First-principles data

rock-salt BaTe(110) (Fm-3m), 17.5 Å thin film
functional: DFT (PBEsol)
theoretical minimum direct energy gap: 1.270 eV

CdO(110) (F-43m), 9.1 Å thin film
functional: DFT (PBE)
theoretical minimum direct energy gap: 0.549 eV
experimental value: bulk CdO (phase not stated): smallest direct gap = 2.28 eV (100 K, thermoreflectance)